Calculated properties

hexagonal Hf2N2Se (space group P63/mmc), -0.75% biaxial strain in the (0001) plane
functional: GGA-PBEsol
E(ε) − E(0): 1.883 meV/atom
mean in-plane stress (negative in compression): -2.782 GPa

cubic OZn (space group F-43m), -0.8% biaxial strain in the (110) plane
functional: r²SCAN
E(ε) − E(0): 1.088 meV/atom
mean in-plane stress (negative in compression): -1.808 GPa

trigonal CdHgSe4Zn2 (space group P3m1), +6.75% shear strain between [11-20] and [1-100]
functional: Stillinger-Weber (force field)
E(ε) − E(0): 10.64 meV/atom
σ_shear: 1.953 GPa

cubic BN, +1.6% biaxial strain in the (110) plane
functional: r²SCAN
E(ε) − E(0): 9.058 meV/atom
mean in-plane stress (negative in compression): 15.65 GPa

chalcostibite CuS2Sb, -2.4% biaxial strain in the (100) plane
functional: r²SCAN
E(ε) − E(0): 8.977 meV/atom
mean in-plane stress (negative in compression): -3.016 GPa

monoclinic As2GaIn (space group Cm), +1.5% biaxial strain in the (001) plane
functional: SG4
E(ε) − E(0): 3.451 meV/atom
mean in-plane stress (negative in compression): 1.475 GPa

rutile SnO2 (space group P42/mnm), +2% biaxial strain in the (100) plane
functional: rigid-ion Morse (force field)
E(ε) − E(0): 9.352 meV/atom
mean in-plane stress (negative in compression): 6.146 GPa

InAuNiSn (space group P3m1), +1.5% biaxial strain in the (11-20) plane
functional: r2SCAN+rVV10
remark: doubtful
E(ε) − E(0): 3.346 meV/atom

YSc2InN4 (space group Pmm2), +1% biaxial strain in the (010) plane
functional: GGA-PBEsol
E(ε) − E(0): 2.637 meV/atom
mean in-plane stress (negative in compression): 3.526 GPa

rhombohedral Al3In2P4Sb (space group R3m), +2% biaxial strain in the (11-20) plane, other dimensions held
functional: PET-OMat-S (machine-learned potential)
E(ε) − E(0): 9.098 meV/atom
mean in-plane stress (negative in compression): 2.821 GPa

trigonal Cd3HgSTe3 (space group P3m1), -1% uniaxial strain along [11-20]
functional: r2SCAN+D4+SOC
E(ε) − E(0): 0.395 meV/atom
uniaxial stress σ (positive in tension): -0.391 GPa

trigonal Al2O9Sr3Ti (space group P-3m1), -1% biaxial strain in the (0001) plane
functional: MACE-MPA-0 (machine-learned potential)
E(ε) − E(0): 2.021 meV/atom
mean in-plane stress (negative in compression): -2.783 GPa

Ge3N4 (space group P31c), -2.4% uniaxial strain along [11-20]
functional: r²SCAN
remark: doubtful: two programs disagree under PBEsol
E(ε) − E(0): 5.787 meV/atom

double perovskite La2LiNbO6, +3% shear strain between [001] and [010]
functional: GGA-PBEsol
E(ε) − E(0): 2.332 meV/atom
σ_shear: 1.966 GPa

ilmenite-type MgGeO3 (space group R-3), -1.5% biaxial strain in the (10-10) plane
functional: OFR2
E(ε) − E(0): 5.067 meV/atom
mean in-plane stress (negative in compression): -5.358 GPa

Cd3Hg2S5 (space group R3m), -1% uniaxial strain along [0001]
functional: r²SCAN
E(ε) − E(0): 0.509 meV/atom
uniaxial stress σ (positive in tension): -0.633 GPa

rhombohedral As2Ga4InP3 (space group R3m), +1.5% uniaxial strain along [11-20]
functional: LDA
E(ε) − E(0): 1.741 meV/atom
uniaxial stress σ (positive in tension): 1.734 GPa

triclinic AlGaMgSSeTe2 (space group P1), +1% biaxial strain in the (010) plane
functional: r²SCAN
E(ε) − E(0): 1.168 meV/atom
mean in-plane stress (negative in compression): 0.657 GPa

tetragonal AlAsB2P2 (space group I-4m2), -1% biaxial strain in the (001) plane
functional: GGA-PBEsol
E(ε) − E(0): 2.347 meV/atom
mean in-plane stress (negative in compression): -2.505 GPa

ZrGeO4 (space group I41/a), -1.6% biaxial strain in the (100) plane
functional: GGA-PBEsol
E(ε) − E(0): 6.410 meV/atom
mean in-plane stress (negative in compression): -6.298 GPa

rhombohedral InTe (space group R-3m), -1.6% biaxial strain in the (0001) plane
functional: r2SCAN+rVV10
E(ε) − E(0): 4.098 meV/atom
mean in-plane stress (negative in compression): -1.102 GPa

monoclinic In2O7Si2 (space group C2/m), -0.8% uniaxial strain along [010]
functional: PET-OMAD-S (machine-learned potential)
E(ε) − E(0): 0.289 meV/atom
uniaxial stress σ (positive in tension): -0.981 GPa

RhSn2 (space group I4/mcm), +3% biaxial strain in the (110) plane
functional: MACE-MPA-0 (machine-learned potential)
E(ε) − E(0): 20.96 meV/atom
mean in-plane stress (negative in compression): 5.128 GPa

monoclinic O8Sc4Ti (space group C2/m), +1.5% biaxial strain in the (010) plane
functional: rev-vdW-DF2
E(ε) − E(0): 4.246 meV/atom
mean in-plane stress (negative in compression): 3.667 GPa

body-centered cubic Na, -2.25% biaxial strain in the (111) plane
functional: EAM (force field)
E(ε) − E(0): 2.073 meV/atom
mean in-plane stress (negative in compression): -0.381 GPa

tetragonal O6Sc2Sr3 (space group I4/mmm), -2.4% biaxial strain in the (001) plane
functional: rigid-ion Morse (force field)
E(ε) − E(0): 17.41 meV/atom
mean in-plane stress (negative in compression): -7.901 GPa

trigonal Ag2Cu3Ni (space group P-3m1), +2% uniaxial strain along [0001]
functional: PET-OMAD-S (machine-learned potential)
E(ε) − E(0): 2.824 meV/atom
uniaxial stress σ (positive in tension): 3.472 GPa

HfAg5 (space group P4/mmm), +2% biaxial strain in the (001) plane
functional: GGA-PBEsol
remark: doubtful
E(ε) − E(0): 3.477 meV/atom

tetragonal AsCa4OSb (space group I4mm), +1.6% biaxial strain in the (100) plane, other dimensions held
functional: r2SCAN+D3(BJ)
E(ε) − E(0): 4.999 meV/atom
mean in-plane stress (negative in compression): 2.017 GPa

monoclinic Cl4GaSeTa (space group C2), -2% uniaxial strain along [100]
functional: rVV10
E(ε) − E(0): 0.703 meV/atom
uniaxial stress σ (positive in tension): -0.407 GPa

orthorhombic Br3CsPb, +0.8% uniaxial strain along [001]
functional: LDA
E(ε) − E(0): 0.175 meV/atom
uniaxial stress σ (positive in tension): 0.202 GPa

InN, +3% shear strain between [1-100] and [0001]
functional: r2SCAN+D3(BJ)
E(ε) − E(0): 2.205 meV/atom
σ_shear: 1.516 GPa